Formula; Case; Theory; Remark; Result
clean Ru(0001) surface; reaction WF6 → WF5* + F*, 1.01 nm² supercell; rev-vdW-DF2//r2SCAN+rVV10; not checked against measurements; reaction energy with the products still adsorbed and the surface annealed, referenced to the separated reactants -0.90 eV
the reaction cyclo[C(CH2CH2)CHCHCHCH]* → cyclo[C(CHCH2)CHCHCHCH]* + H* on Mo(110); -; optB88-vdW//rev-vdW-DF2; not checked against measurements; reaction energy with each species adsorbed separately -0.84 eV